Calculated properties

Compound & Case & Functional & Remark & Result \\
\hline
the gas-phase oxidative addition Ru(cymene) + NH3 → RuH(cymene)(NH2) & cymene: p-cymene & transition-state theory with Eckart tunneling on r2SCAN-D4//ωB97X-D3(BJ) (ωB97X-V for some structures) & the same calculation in ωB97M-V missed its lab check on rates; needs a change of spin, so may be far slower; may be far slower at low pressure & log10 of the triplet-channel high-pressure limiting rate coefficient in cm³ molecule⁻¹ s⁻¹ at 100 °C -9.8; log10 of the triplet-channel high-pressure limiting rate coefficient in cm³ molecule⁻¹ s⁻¹ at 200 °C -10.5; log10 of the triplet-channel high-pressure limiting rate coefficient in cm³ molecule⁻¹ s⁻¹ at 300 °C -10.9; log10 of the triplet-channel high-pressure limiting rate coefficient in cm³ molecule⁻¹ s⁻¹ at 400 °C -11.2 \\
gas-phase abstraction pathway from RuCl4 + SiH3 to RuCl3 + SiH3Cl & - & transition-state theory with Eckart tunneling on PBE0-D3(BJ)//ωB97X-D3(BJ) & not checked against measurements; in ωB97M-V at 300 °C it's limited by collisions, so only an upper bound; a ground state's spin is unsure; needs a change of spin, so may be far slower; overstated, as the saddle lies below the reactants & log10 of the high-pressure-limit rate constant (cm³ molecule⁻¹ s⁻¹) at 100 °C on the quartet surface -9.4; log10 of the high-pressure-limit rate constant (cm³ molecule⁻¹ s⁻¹) at 200 °C on the quartet surface -9.3; log10 of the high-pressure-limit rate constant (cm³ molecule⁻¹ s⁻¹) at 300 °C on the quartet surface -9.3; log10 of the high-pressure-limit rate constant (cm³ molecule⁻¹ s⁻¹) at 400 °C on the quartet surface -9.2 \\
gas-phase reaction MoOCl4 + SiH3OH → MoO(OSiH3)Cl3 + HCl & second reactant: a molecular model of a lone silanol, in its smallest model; surface modeled: silica & transition-state theory with Eckart tunneling on CCSD(T)//ωB97X-D3(BJ) & not checked against measurements; its basis overbinds saddles with such heavy atoms, so the barrier is probably too low & decadic logarithm of the reaction rate constant in cm³ per molecule per second at 100 °C in the high-pressure limit -16.7; decadic logarithm of the reaction rate constant in cm³ per molecule per second at 200 °C in the high-pressure limit -16.3; decadic logarithm of the reaction rate constant in cm³ per molecule per second at 300 °C in the high-pressure limit -15.9; decadic logarithm of the reaction rate constant in cm³ per molecule per second at 400 °C in the high-pressure limit -15.7 \\
homogeneous gas reaction in which RhCl(CO)$_{2}$ oxidatively adds CH$_{3}$CH$_{2}$I to afford Rh(C$_{2}$H$_{5}$)ClI(CO)$_{2}$ & - & transition-state theory with Eckart tunneling on PW6B95-D3(BJ)//ωB97X-D3(BJ) & the same calculation in ωB97M-V missed its lab check on rates; may be far slower at low pressure; backside and radical paths weren't searched & decadic logarithm of the reaction rate constant in cm³ per molecule per second at 100 °C in the high-pressure limit -16.2; decadic logarithm of the reaction rate constant in cm³ per molecule per second at 200 °C in the high-pressure limit -16.1; decadic logarithm of the reaction rate constant in cm³ per molecule per second at 300 °C in the high-pressure limit -15.9; decadic logarithm of the reaction rate constant in cm³ per molecule per second at 400 °C in the high-pressure limit -15.8 \\